Simulation summary

According to r2SCAN, La3ZnSi3 (space group Imm2) has a shear modulus of 49 GPa and a Young's modulus of 119 GPa. At the r2SCAN level, MoIr2Ti6Sr7O24 (space group P1, no. 1) (remark: the magnetic order is undecided) shows a net magnetic moment of 0.05 μB per atom.